Simulation summary

Crystal  Symmetry  expt.  Functional  Result
AlGa2Mg2  P4/mbm, #127  -  DFT-r2SCAN  volume 18.9 Å³ per atom
MgIr3B  R-3m  -  DFT-r2SCAN  Ir–B nearest-neighbor distance 2.12 Å; Mg–Ir nearest-neighbor distance 2.73 Å
AlIrPtTi  I-4m2, #119  -  DFT-r2SCAN  λ_dip (reflectance) 690 nm; minimum reflectance of the dip 49 %
Br5ClRb2Sn  I4mm, #107  -  r²SCAN+rVV10 shifted to the HSE06 gap  n_o(589 nm) 1.94; RI at 589 nm (along c) 1.90
CrO7P2  C2, #5  -  DFT-HSE06  theoretical direct gap E_g^dir 1.96 eV
TeS2  C2  -  r²SCAN+rVV10  hydrostatic pressure coefficient of the energy gap -166 meV/GPa; theoretical ∂E_g/∂(ln V) 2.31 eV; theoretical direct band gap deformation potential ∂E_g,dir/∂ln V 2.82 eV; B 13.9 GPa
tetragonal Cl6K2Re  P4/mnc, #128  Cl6K2Re (Fm-3m): formation enthalpy -1333 kJ/mol, or -1.535 eV/atom  r²SCAN+rVV10  formation energy per atom -1.64 eV/atom
Pd3Zn5  Fmmm  -  DFT-r2SCAN  unscreened plasma energy of the conduction electrons 7.04 eV; lowest principal unscreened plasma frequency 6.03 eV; −Re(ε)/Im(ε) at a wavelength of 633 nm 1.2; fraction of incident sunlight absorbed by an opaque specimen 27 %; visible light transmittance of a 10 nm film 42 %; hyperbolic window width 0.00 eV